First-principles data

When the etch step (*O)3Si(OH) + HF(g) + NH3(g) → (*O)2SiF(OH) + *OH + NH3(g) (HF breaking the Si-O back bond, with NH3 as the proton's relay) on (10-10) face of α-quartz SiO2 carrying 7.6 vicinal silanol groups per nm² (1.31 nm² slab model) is calculated with r2SCAN+rVV10 (remark: not checked against measurements; a proton is already shared or passed in the adsorbed state), the co-adsorption energy of both molecules before reaction (negative if bound) is -1.83 eV.

We ran HSE06 on a •N≡Si2Ga dangling bond with an added H, near the interface of Si3N4 on polar-face Al0.25Ga0.75N (1.3 Å inside a-Si3N4, from interface 1, the metal face (0001) of Al0.25Ga0.75N against Si3N4) (remark: one site in one model; a lower structure may be missing; not checked against measurements) and found that its binding energy (positive if bound) relative to a free H atom (Fermi level at mid-gap of Al0.25Ga0.75N) is 3.88 eV and its binding energy (positive if bound) relative to a free H atom (Fermi level at the CBM of Al0.25Ga0.75N) is 2.02 eV.

When the RuO2/o-Hf0.5Zr0.5O2/RuO2 stack in short circuit ((001)-oriented Pca2_1 film, O-terminated (100) electrodes) (8 cation planes thick, ordered alloy, rutile RuO2 strained to fit the film, abrupt single-domain model, polarization counted from cubic fluorite, with 1 O removed for each outermost cation at its top interface, at the top electrode) is calculated with PBEsol with a finer k-mesh on r2SCAN+rVV10 geometries (remark: the same calculation in r2SCAN+rVV10 missed its lab check; an electrode reconstructed; sensitive to spin; includes any change in the interface's bonding), the change in the electron barrier on polarization switching (pointing away from the electrode minus toward it) is -0.15 eV.

When ScI3 adsorbed on Al/Sc-terminated Al3Sc(111) precovered with 5.2 C2H5 per nm² (1.16 nm² cell) is calculated with optB88-vdW//rev-vdW-DF2 (remark: the same calculation in rev-vdW-DF2 missed its lab check on clean surfaces; it binds differently on the clean surface), the change in adsorption energy from the clean surface (positive if weaker) is 2.06 eV.

We ran r2SCAN on an O atom (bonded to 1 In and 2 Ga; 3.01 Å from the defect) at an O vacancy (charge 0; the missing O was bonded to 1 In and 2 Ga; nearest metals Ga at 1.5 Å, Ga at 1.7 Å, In at 2.2 Å, Ga at 3.5 Å and Ga at 3.6 Å) in amorphous In-Ga-O with In:Ga = 1:5 (remark: such values missed their lab check; a learned potential made the glass) and found that its quadrupole coupling C_Q of ¹⁷O is 3.96 MHz and its field-gradient asymmetry η is 0.32.

We ran r2SCAN+rVV10//rev-vdW-DF2 on the reaction Ru(hfac)2(CO)2* → Ru(hfac)(CO)2* + hfac* on Ru(0001) precovered with 0.6 hfac per nm² (1.59 nm² cell, hfac: hexafluoroacetylacetonate) (remark: the same calculation in rev-vdW-DF2 missed its lab check on clean surfaces' barriers; any barrier to entering the layer is left out; DFT didn't follow the whole path) and found that its energy of the transition state relative to the gas-phase reactant is -3.11 eV.

When H loss from cyclo[C(O)CCH2CHCCCH2CH2]* to the surface, giving cyclo[C(O)CCHCHCCCH2CH2]* + H*, on Ir(100) is calculated with optB88-vdW//rev-vdW-DF2 (remark: not checked against measurements), the reaction energy (each species adsorbed separately) is -0.04 eV.

We ran DD-PBE0 on HSE06 geometries on the Hf_Y–N_O pair in cubic yttrium(III) oxide (charge -1, spin 1/2, on the Y site with 6 O at a mean 2.28 Å, about C1 symmetry, nucleus: Y with 6 O at 2.28 to 2.36 Å, with the most spin) and found that its net spin on the atom (in its Voronoi cell) is 0.174 electrons.

We ran HSE06 on oxygen-vacancy–nitrogen complex near the interface of an amorphous HfO2 film on amorphous SiO2 (2.7 angstroms inside the HfO2 (amorphous) from interface 1) (remark: one site in one model; the passivant doesn't stay bonded at the defect; the defect moves or rebonds away from this site; includes a wider rearrangement of the stack; this method missed its lab check) and found that its transition level above valence band of amorphous HfO2 (+5/+4) is 1.00 eV.

We ran B3LYP-D4/C-PCM on the first intermediate in the aqueous cleavage of the Si-Si bond of Si(SiH3)3-SiH3 (a cluster model of silicon) by OH⁻ (3 further explicit waters, etchant at 1 mol/L, associative path; at this point: adduct) and found that its Si-Si distance (bond to the leaving group) is 2.823 Å, its Si-O distance (new bond) is 1.812 Å and its angle between the new bond and the bond to the leaving group is 178 degrees.

We ran r2SCAN ΔSCF on an O atom (neighbours Zn at 1.95 Å (which has 4 O), Zn at 2.04 Å (4 O), In at 2.13 Å (5 O), In at 2.39 Å (3 O); 3.52 Å from the defect) at an O vacancy holding one H (charge -1; as H on metal; the missing O was bonded to 2 In and 2 Zn; nearest metals Zn at 1.9 Å, In at 2.1 Å, Zn at 2.4 Å, In at 2.5 Å and Zn at 2.9 Å) in amorphous In-Zn-O with In:Zn = 1:2 (remark: not checked against measurements; a learned potential made the glass; it may ionize in a larger cell; metals trap two of the electrons, and in HSE06 such forms are almost never as stable as charge +1; includes a lasting rearrangement of the glass; without the cell's charged background, about 0.2 eV higher per unit of positive charge) and found that its core-level O 1s binding-energy shift (relative to its element's mean in the defect-free film) is -0.21 eV.

When the reaction Li* + F* + Hdmae(g) → Li vacancy + Li(dmae)(g) + HF(g) (dmae = 2-dimethylaminoethoxide) at a top Li atom (originally bonded to 5 F) on LiF(100) (1.18 nm² cell) is calculated with r2SCAN+rVV10 (remark: this method missed its lab check on which materials etch), the overall reaction energy per atom removed is 4.52 eV.

When Pt_Ga in cubic gallium(III) arsenide (charge 0, spin 3/2, about Td symmetry, nucleus: Pt with 4 As at 2.44 Å, part of the defect and with the most spin) is calculated with PBEsol on HSE06 geometries (remark: transition-metal guests' couplings missed their lab check; the ground state is unsure; the orbital term is left out, and may be large), the axial ¹⁹⁵Pt hyperfine coupling b (A∥ = a + 2b) is 0.00 MHz.

We ran r2SCAN+rVV10//rev-vdW-DF2 on the reaction MoCp(CO)2(NO)(g) + 4 O2(g) → Mo(s) + 4 CO2(g) + 3 CO(g) + 5/2 H2(g) + 1/2 N2(g) (remark: this method missed its lab check, putting depositions too far uphill) and found that its electronic reaction energy is -13.81 eV, its reaction free energy with each gas at 1 bar (200 °C) is -17.44 eV, its reaction free energy with each gas at 1 bar (300 °C) is -18.08 eV and its reaction free energy with each gas at 1 bar (400 °C) is -18.73 eV.

We ran r2SCAN ΔSCF on an O atom (neighbours In at 2.03 Å (which has 5 O), In at 2.06 Å (5 O), In at 2.10 Å (5 O); 2.82 Å from the defect) at an O vacancy holding one H (charge +1; as H on metal; the missing O was bonded to 3 In; nearest metals In at 2.1 Å, In at 2.3 Å, In at 2.5 Å, Zn at 3.4 Å and In at 3.5 Å) in In-Ga-Zn oxide (amorphous, 5:1:6 metal atomic ratio) (remark: not checked against measurements; a learned potential made the glass; without the cell's charged background, about 0.2 eV higher per unit of positive charge) and found that its core-level O 1s binding-energy shift (relative to its element's mean in the defect-free film) is -0.17 eV.

We ran DD-RSH-CAM on Fe_Be in wurtzite beryllia [P63mc] and found that its distance from the Fe atom to its nearest neighbour, O (charge +3) is 1.84 Å, its displacement of the Fe atom from the lattice site (charge +3) is 0.03 Å, its distance from the Fe atom to its nearest neighbour, O (charge +1) is 1.83 Å, its displacement of the Fe atom from the lattice site (charge +1) is 0.05 Å, its distance from the Fe atom to its nearest neighbour, O (charge 0) is 1.90 Å and its displacement of the Fe atom from the lattice site (charge 0) is 0.05 Å.